compound; space group; system; theory; remark; result; expt.
Hf3S2SeTe3; R3; -; HSE06+D3(BJ); -; mean atomic volume 25 A^3/atom; -
C₃BrN; #11; same cell size and shape as C₃ClN; DFT (LDA); -; theoretical band gap 3.4 eV; -
CoNiAg4; P4/mmm; on the lattice of CoNiCu4; r2SCAN+rVV10; -; "density of states within about 0.2 eV of the Fermi energy 0.397 states/eV per atom; near-E_F spin polarization -25.33 %; largest single-site spin moment (m_max) 1.674 μB"; -
TaReS3Te; P3m1; -; r2SCAN+D3(BJ); -; "density of states within about 0.2 eV of the Fermi energy 0.449 states/eV per atom; near-E_F spin polarization -18.96 %; largest single-site spin moment (m_max) 0.346 μB"; -
Hg₈S₆TeSe; #6; -; MACE-MPA-0 (machine-learned potential); -; ΔH_f -0.1 eV per atom; -
Li₂PtO₃; #12; -; DFT (PBEsol); -; mean atomic volume 9 A^3/atom; -
SrLa₂O₂F₄; #139; -; DFT (PBEsol); -; mean atomic volume 15 A^3/atom; -
2H-WSe2; P63/mmc; at 1 GPa; HSE06+D3(BJ); -; theoretical E_g^dir 1.965 eV; WSe2 (2H, P63/mmc) at ambient pressure: smallest direct gap 1.78 eV (single crystal, 117 K, A exciton series limit, n = 2 to 5, thickness above 200 nm, exciton absorption series)
BaPdCuGa; #160; -; DFT (LDA); doubtful: it includes the strain energy of another functional's geometry; ΔH_f -0.4 eV per atom; -
Y₄Ga₂Al; #166; -; DFT (PBEsol); doubtful; room-temperature resistivity 179 μΩ·cm; -
Cd₃Zn₂STe₄; #8; -; hybrid DFT (HSE06); -; theoretical E_g^dir 1.584 eV; -
V2MoO8; Cmm2; -1% biaxial strain in the (001) plane; DFT (r2SCAN); without LO-TO splitting; highest phonon wavenumber at q = 0 (without LO–TO splitting) 1026 cm⁻¹; -